DFT results

[r²SCAN] Nb2Co3Ge (space group P63/mmc): local magnetic moment on Nb = 0.39 μB, local magnetic moment on Co = 1.88 μB, local magnetic moment on Ge = -0.04 μB
[r²SCAN] Rh6Cu5Sb (space group Cmmm): computed E_gap = 0.00 eV